{"formula": "hexagonal Si₂Ta", "sg": "P6₂22", "case": "vacancy-mediated Sc diffusion, substitutional on the Ta site, paired with V_Ta", "xc": "RPBE on r²SCAN geometries", "remark": "not checked against measurements; an upper bound; activation energies built on it missed their lab check", "activation energy for migration in the [001] direction [eV]": 5.42, "upper bound on the 3D migration barrier [eV]": 5.48, "highest saddle-point energy for solute jumps, relative to the most stable solute–vacancy pair [eV]": 5.35}
{"formula": "cubic NiSi₂", "sg": "Fm3̄m", "case": "vacancy-mediated Cr diffusion, substitutional on the Ni site, paired with V_Ni", "xc": "PBEsol on r²SCAN geometries", "remark": "not checked against measurements; activation energies built on it missed their lab check", "3D migration barrier [eV]": 3.78, "highest saddle-point energy for solute jumps, relative to the most stable solute–vacancy pair [eV]": 3.78}
{"formula": "diffusion of the interstitial O along the (011) twin boundary in C54 TiSi2", "case": "with a the shortest axis and c the longest", "xc": "DFT-r2SCAN", "remark": "not checked against measurements", "energy barrier to migration along [100] [eV]": 1.11, "energy barrier to migration along [011̄] [eV]": 0.78, "lowest-direction migration energy relative to bulk [eV]": 0.32, "migration barrier in the easiest direction minus the bulk's, plus the segregation energy [eV]": -0.47}
{"formula": "orthorhombic IrSi", "sg": "Pnma", "case": "vacancy-mediated Hf diffusion, substitutional on the Ir site, paired with an Ir vacancy, b < a < c setting", "xc": "RPBE on r²SCAN geometries", "remark": "not checked against measurements; activation energies built on it missed their lab check", "activation energy for migration in the [010] direction [eV]": 2.54, "upper bound on the 3D migration barrier [eV]": 3.16, "highest saddle-point energy for solute jumps, relative to the most stable solute–vacancy pair [eV]": 2.53}
{"formula": "tetragonal IrO₂", "sg": "P4₂/mnm", "case": "interstitial Zn (Znᵢ) diffusion", "xc": "optB86b-vdW on r²SCAN geometries", "remark": "not checked against measurements; a structure wasn't relaxed in its final electronic state", "activation energy for migration in the [001] direction [eV]": 0.15, "3D migration barrier [eV]": 2.18, "dissolution energy of Zn at the rate-limiting saddle point (reference: bulk zinc) [eV]": 2.31}
{"formula": "hexagonal B₂Nb", "sg": "P6/mmm", "case": "interstitial Rh (Rhᵢ) diffusion", "xc": "PBEsol on r²SCAN geometries", "remark": "not checked against measurements", "migration energy in the (001) plane [eV]": 3.46, "upper bound on the 3D migration barrier [eV]": 3.65, "dissolution energy of Rh at the rate-limiting saddle point (reference: bulk rhodium) [eV]": 9.62, "energy of the true interstitial relative to the lowest-energy configuration, in which it occupies a host site [eV]": 3.34, "direct interstitial hopping barrier (no intermediate substitutional configuration) [eV]": 0.17}
{"formula": "Nb", "sg": "Im-3m", "case": "K migration by the vacancy mechanism, on Nb's site, paired with a vacancy of Nb", "xc": "PBEsol on r²SCAN geometries", "remark": "not checked against measurements", "3D migration barrier [eV]": 1.43, "highest saddle-point energy for solute jumps, relative to the most stable solute–vacancy pair [eV]": 1.43, "Eb(solute–vacancy), with Eb > 0 for attraction [eV]": 1.53}
{"formula": "cubic CTi", "sg": "Fm3̄m", "case": "interstitial Ge (Geᵢ) diffusion", "xc": "RPBE on r²SCAN geometries", "remark": "not checked against measurements", "3D migration barrier [eV]": 3.72, "dissolution energy of Ge at the rate-limiting saddle point (reference: bulk germanium) [eV]": 9.63, "energy of the true interstitial relative to the lowest-energy configuration, in which it occupies a host site [eV]": 1.68, "direct interstitial hopping barrier (no intermediate substitutional configuration) [eV]": 2.04}